{"compound": "P21/c HfO2 co-doped with 12.5% Y and 6.25% Si on the cation sublattice, charge-compensated by vacancies on 3.12% of O sites", "system": "cell and ions relaxed to zero stress, single Hf26Y4Si2O62 SQS cell", "method": "GGA-PBEsol", "mean static permittivity (at fixed strain)": 17.2, "lowest principal static permittivity (at fixed strain)": 15.0, "middle principal static permittivity (at fixed strain)": 17.7, "highest principal static permittivity (at fixed strain)": 19.0}
{"compound": "adsorption structure of BF3 on dehydrated a-SiO2 bearing 1.4 free OH nm⁻² and strained, surface-exposed silicon atoms", "system": "adsorbed without dissociation, 0.69/nm²", "method": "r²SCAN+rVV10", "remark": "one small patch, and a learned potential made the glass; the surface is metastable, as it has a lower form; at best metastable, as a reacted form is lower in r2SCAN+rVV10", "deformation energy of the surface [eV]": 0.49, "deformation energy of the adsorbate [eV]": 1.20, "interaction energy of the deformed adsorbate and surface [eV]": -2.48, "nonlocal dispersion term of the adsorption energy [eV]": -0.24, "zero-point energy change on adsorption [eV]": 0.02, "highest harmonic wavenumber of the adsorbate [cm-1]": 1203}
{"compound": "Ir (iridium)", "space_group": "No. 225", "system": "unsupported (110) film with a thickness of 0.68 nm, made, 5 layers of atoms, upper face decorated with ordered chlorine adatoms (9.5 nm⁻²), J ∥ [001], T = 300 K", "method": "RPBE on rescaled r²SCAN geometries", "remark": "not checked against measurements; functionals differ widely on its moments; the adsorbed atoms are so close that they probably repel and overlap", "ballistic conductance per width (Fermi level shifted by -0.2 eV) [G₀/nm]": 9.84, "ballistic conductance per width (Fermi level shifted by -0.1 eV) [G₀/nm]": 10.6, "ballistic conductance per width (Fermi level shifted by +0.1 eV) [G₀/nm]": 9.46, "ballistic conductance per width (Fermi level shifted by +0.2 eV) [G₀/nm]": 9.33}
{"compound": "amorphous 4:2:3 indium-gallium-zinc oxide", "system": "O atom (bonded to 2 In and 1 Zn at 1.95 to 2.12 Å), quenched structure 3, no defects", "method": "r²SCAN", "remark": "such values missed their lab check; a learned potential made the glass", "quadrupole coupling C_Q of ¹⁷O [MHz]": 6.06, "field-gradient asymmetry η": 0.33}
{"compound": "hexagonal lanthanum oxide", "space_group": "No. 164", "system": "Zr atom occupying a La lattice site (Zr_La), total magnetic moment 1 μB for q = 0 and 0 μB for q = -1", "method": "DD-r²SCAN", "remark": "the host also self-traps holes; such values missed their lab check", "emission width at 0 K (hole capture at charge -1) [eV]": 0.44}
{"compound": "SiF3–CH3 + HF (aqueous Si–C cleavage, low-k organosilicate cluster model)", "system": "3 additional explicit water molecules, 1 M etchant, associative mechanism", "method": "LC-ωPBE-D3(BJ)/SMD//B3LYP-D4", "remark": "this method missed its lab check; the change with temperature is unreliable", "log10 of the Eyring rate per bond in s⁻¹ (80 °C, 1 mol/L of etchant)": -9.5}
{"compound": "Rh(CO)3(ads) → Rh(CO)2(ads) + CO(ads) on Rh(111)", "method": "harmonic transition-state theory on rev-vdW-DF2", "remark": "this method missed its lab check on barriers", "log10 of the forward rate constant in s⁻¹ (200 °C)": 10.5, "log10 of the forward rate constant in s⁻¹ (300 °C)": 11.0, "log10 of the forward rate constant in s⁻¹ (400 °C)": 11.3, "log10 of the backward rate constant in s⁻¹ (300 °C, per site at unit coverages)": 9.2}
{"compound": "C", "space_group": "Fd-3m", "system": "vacancy of C, net spin 0 μB at charge 0 and 1 μB at charge -1, in a metastable form at charge -1", "method": "DD-r²SCAN", "remark": "the spin is unsure; may be a broken-symmetry spin state; such values missed their lab check", "relaxation energy (charge 0, from the geometry of charge -1) [eV]": 0.13, "Huang Rhys factor (charge 0, from the geometry of charge -1)": 1.5, "effective phonon energy (charge 0, along the 0/-1 configuration coordinate) [meV]": 84, "relaxation energy (charge -1, from the geometry of charge 0) [eV]": 0.12, "Huang Rhys factor (charge -1, from the geometry of charge 0)": 1.4, "effective phonon energy (charge -1, along the 0/-1 configuration coordinate) [meV]": 80}
{"compound": "gaseous tetrakis(tert-butoxo)zirconium (Zr(OtBu)4)", "system": "C atom (bonded to 3 H and C; one of 12 alike), isolated molecule", "method": "PBEsol ΔSCF on r²SCAN+rVV10 geometries", "remark": "its lab check passed, but lacked some of these elements", "core-level C 1s binding energy (from the vacuum level, calibrated to one measured line) [eV]": 290.04, "core-level C 1s binding-energy shift (relative to C bonded to 4 H in gaseous CH4) [eV]": -0.80}
{"compound": "wurtzite-phase AlN", "system": "(0001) film, biaxial strain ε = +1%, lowest-lying unconstrained +P to −P path found, 48 f.u.", "method": "GGA-PBEsol", "remark": "not checked against measurements", "switching barrier [meV per formula unit]": 89.2}
{"compound": "dissociative ionization of gaseous V(CF3)Cl3 by electron impact to give rearranged V(CF3)Cl2⁺, neutral Cl and 2 outgoing electrons", "method": "B2GP-PLYP-D3(BJ)//ωB97X-D3(BJ)", "remark": "not checked against measurements", "thermochemical threshold energy at 0 K [eV]": 11.23}
{"compound": "the reaction SiHCH3* → SiCH3* + H* on Ni(111)", "method": "RPBE//rev-vdW-DF2", "remark": "a stray imaginary mode, so a lower structure may lie near; no saddle was found on the path", "energy of the proposed path's top above the adsorbed reactant [eV]": 0.01}
{"compound": "clean (0001) facet of Ru", "system": "reaction HfCp(NMe2)3 → C11H22HfN3* + H* (by C-H scission; HfCp(NMe2)3 = (cyclopentadienyl)tris(dimethylamido)hafnium) at a full inhibitor layer of iodoethane (bound by EtI → C2H4* + I* + ½ H2; 2.5 per nm²), less one molecule per cell,, 1.57 nm² surface unit cell, gas-phase pressure of 10 Pa", "method": "transition-state theory on rev-vdW-DF2//r²SCAN+rVV10", "remark": "not checked against measurements; assumes that the H is carried off; with estimated vibrations", "log10 of the net rate per site in s⁻¹, ignoring competing reactions (150 °C)": 1.7, "log10 of the net rate per site in s⁻¹, ignoring competing reactions (250 °C)": 2.2, "log10 of the net rate per site in s⁻¹, ignoring competing reactions (350 °C)": 0.8}
{"compound": "the gas-phase oxidative addition Rh(C2H4)(acac) + SiH2Cl2 → Rh(SiH2Cl)(C2H4)(acac)Cl", "system": "acac: acetylacetonate", "method": "PBE0-D3(BJ)//ωB97X-D3(BJ)", "remark": "the same calculation in ωB97M-V missed its lab check on transition metals' reaction enthalpies; the bond is only partly broken in the product", "reaction enthalpy at 298 K [kJ/mol]": -125.8}
{"compound": "amorphous WO3 with 4.1 OH per nm² (a model of tungsten's native oxide) versus amorphous HfO2 with 6.7 OH per nm²", "system": "initial uptake of tetrakis(dimethylamido)hafnium after the inhibitor butanethiol (100 Pa; a layer with a one-molecule gap in each cell wherever it stays), precursor at 10 Pa", "method": "transition-state theory on r²SCAN+rVV10 (no better than guessing on published processes)", "remark": "this method missed its lab check on sticking probabilities; first steps on ideal surfaces, not a film's selectivity; one patch of a glass that a learned potential made; this approach missed its lab check on selectivity; uptake on HfO2 is rough; uptake on oxidised W is rough", "log10 of the uptake rate on oxidised W over that on HfO2 (150 °C)": 0.0, "log10 of the uptake rate on oxidised W over that on HfO2 (250 °C)": 0.2}
{"compound": "H-transfer step from adsorbed CH2CH2I to the W(110) surface, CH2CH2I* → CH2ICH* + H*", "method": "r²SCAN+rVV10//rev-vdW-DF2", "remark": "not checked against measurements", "reaction energy (each species adsorbed separately) [eV]": -0.26}
{"compound": "polar orthorhombic (Pca21) Hf0.5Zr0.5O2 with S on 6.25% of the anion sites", "system": "cell and ions relaxed to zero stress, single Hf16Zr16O60S4 SQS cell", "method": "r²SCAN+rVV10", "mean static permittivity (at fixed strain)": 25.6, "static permittivity along the long axis a (at fixed strain)": 22.0, "static permittivity along b (at fixed strain)": 25.0, "static permittivity along the polar axis c (at fixed strain)": 29.8}
{"compound": "a free-standing (100) film of 6 cation layers cut from β (C2/m) Ga2O3", "system": "indexed on a 12.2 × 3.0 × 5.8 Å cell, 2×1 cell, with 1 × (O replaced by 2 Cl) on each face per 35 Å² cell", "method": "r²SCAN+rVV10", "remark": "not checked against measurements", "mean bond length in cation layer 1 (counted from the surface, mean of both faces) [Å]": 1.938, "mean bond length in cation layer 2 (counted from the surface, mean of both faces) [Å]": 1.931, "mean bond length in cation layer 3 (counted from the surface, mean of both faces) [Å]": 1.930}
{"compound": "bare amorphous HfO2 surface", "system": "reaction [C6H7N]* + MoCl5 → [C6H7N]·MoCl5 at a full inhibitor layer of aniline (bound by aniline → C6H6N* + H*; 1.7 per nm²), 1.19 nm² surface unit cell, gas-phase pressure of 10 Pa", "method": "transition-state theory on HSE06-D3(BJ)//r²SCAN+rVV10", "remark": "not checked against measurements; one patch of a glass that a learned potential made; with estimated vibrations", "Arrhenius activation energy of the reaction from the adsorbed state (400 °C) [eV]": 1.54, "log10 of the rate constant of the reaction from the adsorbed state in s⁻¹ (400 °C)": 1.7, "log10 of the reaction probability per collision (400 °C)": -7.9}
{"compound": "gaseous Ir(MeCp)(cod)⁺", "system": "doublet, cation of: (1,5-cyclooctadiene)(methylcyclopentadienyl)iridium", "method": "ωB97X-D3(BJ)", "Hirshfeld charge on the Ir atom [e]": 0.28, "Hirshfeld charge on the methylcyclopentadienyl ligand [e]": 0.37, "Hirshfeld charge on the 1,5-cyclooctadiene ligand [e]": 0.35, "Hirshfeld spin population on the Ir atom": 0.50, "Hirshfeld spin population on the methylcyclopentadienyl ligand": 0.26, "Hirshfeld spin population on the 1,5-cyclooctadiene ligand": 0.25}
{"compound": "gaseous Si(OH)(OEt)", "system": "name: ethoxo(hydroxo)silicon", "method": "ωB97X-D3(BJ)", "Hirshfeld charge on the Si atom [e]": 0.28, "Hirshfeld charge on the hydroxo ligand [e]": -0.14, "Hirshfeld charge on the ethoxo ligand [e]": -0.14}
{"compound": "Al0.67Sc0.33N (wurtzite), B content 8.33% of cation sites", "system": "(0001) film biaxially strained by -3%, one Al28Sc16B4N48 SQS, P reversal in 48 f.u., lowest path found, path unconstrained", "method": "r²SCAN+rVV10", "remark": "not checked against measurements", "switching barrier [meV per formula unit]": 39.4}
{"compound": "CH3NHCH2(ads) → CH3NHCH(ads) + H(ads) on CoAl(110) with mixed Al/Co termination", "method": "harmonic transition-state theory on r²SCAN+rVV10//rev-vdW-DF2", "remark": "the same calculation in rev-vdW-DF2 missed its lab check on barriers; the slab's lower magnetic state isn't used", "log10 of the forward rate constant in s⁻¹ (200 °C)": 11.4, "log10 of the forward rate constant in s⁻¹ (300 °C)": 11.8, "log10 of the forward rate constant in s⁻¹ (400 °C)": 12.0, "log10 of the backward rate constant in s⁻¹ (300 °C, per site at unit coverages)": 6.4}
{"compound": "gas-phase reaction V(NtBu)(NEtMe)3 → V(NtBu)(NEtMe)2 + NEtMe", "method": "a collision-limit estimate on r²SCAN-D4//PBE0-D3(BJ)", "remark": "not checked against measurements", "log10 of an upper bound on the high-pressure rate constant in s⁻¹ (200 °C)": -10.5, "log10 of an upper bound on the high-pressure rate constant in s⁻¹ (300 °C)": -5.0, "log10 of an upper bound on the high-pressure rate constant in s⁻¹ (400 °C)": -1.2}